First-principles data

UGeS (No. 129) / r²SCAN / ωp: 2.42 eV / Fermi velocity vF (rms): 2.22 ×10⁵ m/s / ρλ: 22.1 ×10⁻¹⁶ Ω m² / minimum unscreened plasma frequency: 0.55 eV / maximum Drude plasma frequency: 2.93 eV / resistivity–mean free path product along the best axis: 14.9 ×10⁻¹⁶ Ω m²
Al5Ga7 (No. 12) / r²SCAN / ωp: 10.18 eV / Fermi velocity vF (rms): 13.3 ×10⁵ m/s / ρλ: 6.69 ×10⁻¹⁶ Ω m² / minimum unscreened plasma frequency: 9.88 eV / maximum Drude plasma frequency: 10.70 eV / resistivity–mean free path product along the best axis: 6.17 ×10⁻¹⁶ Ω m²
Sr2Pd3Al9 (C2/c) / r²SCAN / ωp: 3.08 eV / Fermi velocity vF (rms): 6.04 ×10⁵ m/s / ρλ: 32.9 ×10⁻¹⁶ Ω m² / minimum unscreened plasma frequency: 2.04 eV / maximum Drude plasma frequency: 3.50 eV / resistivity–mean free path product along the best axis: 25.9 ×10⁻¹⁶ Ω m²
SnCe3Na4S8 (No. 166) / r²SCAN / ωp: 0.27 eV / Fermi velocity vF (rms): 0.21 ×10⁵ m/s / ρλ: 277 ×10⁻¹⁶ Ω m² / minimum unscreened plasma frequency: 0.13 eV / maximum Drude plasma frequency: 0.32 eV / resistivity–mean free path product along the best axis: 195 ×10⁻¹⁶ Ω m²
Zr4MgS8 (No. 12) / r²SCAN / ωp: 2.96 eV / Fermi velocity vF (rms): 4.33 ×10⁵ m/s / ρλ: 25.2 ×10⁻¹⁶ Ω m² / minimum unscreened plasma frequency: 0.77 eV / maximum Drude plasma frequency: 3.66 eV / resistivity–mean free path product along the best axis: 16.3 ×10⁻¹⁶ Ω m²
NiSbTe3 (No. 12) / r2SCAN+rVV10 / ωp: 2.70 eV / Fermi velocity vF (rms): 3.76 ×10⁵ m/s / ρλ: 28.1 ×10⁻¹⁶ Ω m² / minimum unscreened plasma frequency: 2.11 eV / maximum Drude plasma frequency: 3.05 eV / resistivity–mean free path product along the best axis: 23.1 ×10⁻¹⁶ Ω m²
InAu2GeTe4 (No. 82) / r2SCAN+rVV10 / ωp: 2.07 eV / Fermi velocity vF (rms): 3.48 ×10⁵ m/s / ρλ: 42.0 ×10⁻¹⁶ Ω m² / minimum unscreened plasma frequency: 1.44 eV / maximum Drude plasma frequency: 2.33 eV / resistivity–mean free path product along the best axis: 33.5 ×10⁻¹⁶ Ω m²
Rb2AcTa2O7 (I4/mmm) / r²SCAN / ωp: 2.53 eV / Fermi velocity vF (rms): 6.48 ×10⁵ m/s / ρλ: 49.8 ×10⁻¹⁶ Ω m² / minimum unscreened plasma frequency: 0.06 eV / maximum Drude plasma frequency: 3.09 eV / resistivity–mean free path product along the best axis: 33.2 ×10⁻¹⁶ Ω m²
Ta3ScC4 (No. 65) / r²SCAN / ωp: 5.77 eV / Fermi velocity vF (rms): 7.50 ×10⁵ m/s / ρλ: 11.6 ×10⁻¹⁶ Ω m² / minimum unscreened plasma frequency: 5.40 eV / maximum Drude plasma frequency: 5.98 eV / resistivity–mean free path product along the best axis: 10.6 ×10⁻¹⁶ Ω m²
Zr3Cu4Ge2 (P-62m) / r²SCAN / ωp: 2.09 eV / Fermi velocity vF (rms): 2.68 ×10⁵ m/s / ρλ: 33.3 ×10⁻¹⁶ Ω m² / minimum unscreened plasma frequency: 2.04 eV / maximum Drude plasma frequency: 2.19 eV / resistivity–mean free path product along the best axis: 32.8 ×10⁻¹⁶ Ω m²
Zn7Mo (No. 225) / r²SCAN / ωp: 4.51 eV / Fermi velocity vF (rms): 6.40 ×10⁵ m/s / ρλ: 16.2 ×10⁻¹⁶ Ω m²
Y2IrAu3Al4 (P-4m2) / r²SCAN / ωp: 4.34 eV / Fermi velocity vF (rms): 5.17 ×10⁵ m/s / ρλ: 14.3 ×10⁻¹⁶ Ω m² / minimum unscreened plasma frequency: 3.01 eV / maximum Drude plasma frequency: 4.87 eV / resistivity–mean free path product along the best axis: 11.2 ×10⁻¹⁶ Ω m²
Pt6VLi (No. 123) / r²SCAN / ωp: 4.38 eV / Fermi velocity vF (rms): 3.53 ×10⁵ m/s / ρλ: 9.86 ×10⁻¹⁶ Ω m² / minimum unscreened plasma frequency: 3.57 eV / maximum Drude plasma frequency: 4.73 eV / resistivity–mean free path product along the best axis: 8.51 ×10⁻¹⁶ Ω m²
PdSc4Ge3 (No. 25) / r²SCAN / ωp: 3.01 eV / Fermi velocity vF (rms): 3.41 ×10⁵ m/s / ρλ: 20.3 ×10⁻¹⁶ Ω m² / minimum unscreened plasma frequency: 1.97 eV / maximum Drude plasma frequency: 3.74 eV / resistivity–mean free path product along the best axis: 15.5 ×10⁻¹⁶ Ω m²
Pt8LaSrB2 (No. 191) / r²SCAN / ωp: 3.80 eV / Fermi velocity vF (rms): 5.48 ×10⁵ m/s / ρλ: 20.4 ×10⁻¹⁶ Ω m² / minimum unscreened plasma frequency: 3.09 eV / maximum Drude plasma frequency: 4.92 eV / resistivity–mean free path product along the best axis: 13.3 ×10⁻¹⁶ Ω m²
GaPt2Ca (No. 166) / r²SCAN / ωp: 4.41 eV / Fermi velocity vF (rms): 5.80 ×10⁵ m/s / ρλ: 16.0 ×10⁻¹⁶ Ω m² / minimum unscreened plasma frequency: 3.44 eV / maximum Drude plasma frequency: 5.89 eV / resistivity–mean free path product along the best axis: 9.72 ×10⁻¹⁶ Ω m²